DFT results

We ran HSE06 on a neutral W vacancy (next to 4 Ta and 4 W) in Ta2W3 (space group R-3m, rhombohedral) (Ta-rich environment, 35 atoms per supercell) (remark: doubtful: it includes the strain energy of another functional's geometry) and found that its formation energy E_f is 4.46 eV.

When a neutral Al vacancy (10-fold site) in MnCo2Al4 (space group R-3m) (42-atom cell, from the pure elements) is calculated with PET-OMat-S (machine-learned potential), the formation energy E_f is 2.72 eV.

We ran HSE06 on a neutral S interstitial in La4Cu4O4SSe3 (space group P4mm, tetragonal) (relative to the pure elements, supercell of 32 atoms) and found that its formation energy E_f is 1.82 eV.

We ran HSE06 on a neutral Cs vacancy in Cs2NaNbOF5 (space group I4mm) (30-atom cell, from the pure elements) (remark: doubtful: it includes the strain energy of another functional's geometry) and found that its formation energy E_f is 0.89 eV.

We ran SevenNet-l3i5 (machine-learned potential) on a neutral Au vacancy in PdAu2Zn2 (space group R-3m) (35-atom cell, from the pure elements) and found that its formation energy E_f is 0.38 eV.

When a neutral Zn-on-Sc antisite in ScRhNiZn (space group F-43m) (32-atom cell, from the pure elements) is calculated with r2SCAN, the formation energy E_f is 0.88 eV.

When a neutral Fr vacancy in FrLiPo (space group P4/nmm) (24-atom cell, from the pure elements) is calculated with PET-MAD-S 1.6 (machine-learned potential), the formation energy E_f is 1.62 eV.

We ran PBEsol on neutral antisite Al on the Sb sublattice in In3AlAs3Sb (space group Pmm2, orthorhombic) (relative to the pure elements, supercell of 32 atoms) (remark: doubtful) and found that its formation energy E_f is 2.29 eV.

We ran r2SCAN on a neutral Si vacancy (4-fold site) in Ca2Cu4ZnSi3 (space group P-4m2) (30-atom cell, from the pure elements) and found that its formation energy E_f is 1.88 eV.

When a neutral Sb vacancy in ZrNbSb (space group I4/mmm, tetragonal) (relative to the pure elements, supercell of 30 atoms) is calculated with r2SCAN, the formation energy E_f is 4.23 eV.

When a neutral N vacancy (site 3 of 6) in Sc2GaAl3N6 (space group P3m1, trigonal) (relative to the pure elements, supercell of 48 atoms) is calculated with optB86b-vdW (remark: doubtful: it includes the strain energy of another functional's geometry), the formation energy E_f is 3.23 eV.

We ran r2SCAN on a neutral Zn vacancy (site 3 of 6) in Zn6SeTe5 (space group Cm, monoclinic) (relative to the pure elements, supercell of 36 atoms) and found that its formation energy E_f is 2.64 eV.

We ran AM05 on a neutral U vacancy in Ba2UCoS6 (space group Fm-3m, cubic) (relative to the pure elements, supercell of 40 atoms) (remark: doubtful: it includes the strain energy of another functional's geometry) and found that its formation energy E_f is 6.07 eV.

When neutral antisite Ga on the P sublattice (next to 1 Ga and 3 In) in InGa2P3 (space group Pmn21, orthorhombic) (relative to the pure elements, supercell of 24 atoms) is calculated with MACE-MPA-0 (machine-learned potential), the formation energy E_f is 1.36 eV.

We ran HSE06 on a neutral Mn vacancy in MnSe2O5 (space group C2/c) (32-atom cell, from the pure elements) (remark: doubtful: two programs disagree under PBEsol) and found that its formation energy E_f is 5.28 eV.

We ran r2SCAN on a neutral F vacancy (3-fold site) in BaSr2ZnF8 (space group P2/m, monoclinic) (relative to the pure elements, supercell of 36 atoms) and found that its formation energy E_f is 5.77 eV.